First-principles data

compound  space group  system  method  remark  result
ordered In0.5Ga0.5P(0 1 0) surface  Cm, #8  8.0 Å slab  PBEsol+D3(BJ)  -  E_vac − E_VBM 5.2 eV
LaCoBC(1 0 0) surface  P4/nmm, #129  9.3 Å slab  PBEsol+DMFT  -  max. long-lived d moment (PM state) 0.754 μ_B; largest instantaneous d-shell magnetic moment 1.520 μ_B; QP mass enhancement 1.781
Ta2NbB6  P-31m, #162  neutral V(B), 27-site supercell  LDA  -  average DOS within approximately ±0.4 eV of the Fermi level 0.270 states/eV per atom
CdSnAsSb(0 1 0) surface  Cc, #9  4.5 Å slab  HSE06  doubtful: it includes the strain energy of another functional's geometry  specific surface energy 0.4 J m-2
ScHCl  R-3m, #166  -  SG4  -  average DOS within approximately ±0.4 eV of the Fermi level 0.243 states/eV per atom
ordered Zr0.5Ti0.5B2(11-20) surface  P6/mmm, #191  6.2 Å slab  LDA  -  workfunction 4.5 eV
MoRu4Co(11-20) surface  P-6m2, #187  5.4 Å slab  r2SCAN  -  calculated band gap 0.0 eV
In5SnSb3Te  P1, #1  -  optPBE-vdW  -  calculated energy separation between the highest filled and lowest empty states 0.000 eV
Ba3CaAu  R-3m, #166  Na(Ca), 1 out of 7  HSE06  -  average DOS within approximately ±0.4 eV of the Fermi level 1.006 states/eV per atom
BaAu2O2  Fddd, #70  Sr(Ba), 1 out of 6  PBEsol  -  calculated width of the largest electronic gap close to EF 1.438 eV; calculated energy separation between the highest filled and lowest empty states 1.438 eV
MgLa2Y  P4mm  (110) surface, 10.4 Å film  HISS  -  calculated band gap 0.0 eV
1T-HfTe2  P-3m1  sheet, 1 layer  r2SCAN+D3(BJ)  -  energy of cleavage 0.3 J m-2
Ni2BiSbAsP  P21, #4  -  HSE06  doubtful: it includes the strain energy of another functional's geometry  mixing enthalpy with respect to P21 Ni2BiSbAs2 and P21 Ni2BiSbP2 12.22 meV/atom
Au4CuGa  Cmmm  -  HISS+SOC  -  calculated band gap 0.0 eV
Ni7PdAu6Al2  C2  -  PET-OMat-S (machine-learned potential)  -  shear modulus (VRH average) 43.03 GPa; modulus of elasticity (Hill average) 118.5 GPa; highest zone-center phonon frequency of the computed cell 285.5 cm⁻¹; mixing enthalpy with respect to I4/mmm Pd4Au3Al and I4/mmm Ni4Au3Al 9.407 meV/atom; polycrystalline Poisson's ratio ν (Hill average) 0.378; polycrystalline P-wave velocity 4.107 km s⁻¹
Sr3Ta2O7  I4/mmm  neutral B interstitial, 24-atom cell  PBEsol  -  average DOS within approximately ±0.4 eV of the Fermi level 0.137 states/eV per atom
YbMn2Ge2(1 0 0) surface  I4/mmm, #139  3.9 Å slab  HSE06  doubtful: it includes the strain energy of another functional's geometry  specific surface energy 1.1 J m-2
MgGa2  Fd-3m, #227  neutral V(Ga), Ga-rich limit, 48-atom supercell  PBEsol  doubtful  ΔEf 0.0 eV
CdSn4Te5  I4/m, #87  -  PBEsol  -  calculated band gap 0.0 eV
PtBr2I2  P-1, #2  Ga(Pt), 1 out of 6  HSE06+D3(BJ)  -  calculated width of the largest electronic gap close to EF 1.386 eV; calculated energy separation between the highest filled and lowest empty states 0.000 eV
GdPd2GaSi2  Cmmm, #65  -  PBEsol  -  average DOS within approximately ±0.4 eV of the Fermi level 0.523 states/eV per atom; DOS spin polarization near EF -43.37 %; shear modulus (VRH average) 59.96 GPa; modulus of elasticity (Hill average) 156.7 GPa; highest zone-center phonon frequency of the computed cell 381.4 cm⁻¹; maximum site-projected spin moment 6.952 μ_B
FeNiB  Pnma, #62  -  r2SCAN  -  average DOS within approximately ±0.4 eV of the Fermi level 0.426 states/eV per atom; DOS spin polarization near EF -49.11 %; maximum site-projected spin moment 2.606 μ_B
LiSbSe2  I41/amd, #141  -  HSE06  -  calculated band gap 0.0 eV
Pt5GaAs  P4/mmm  neutral Ga-on-As antisite, 28-atom cell, from the pure elements  r2SCAN  -  ΔEf -0.6 eV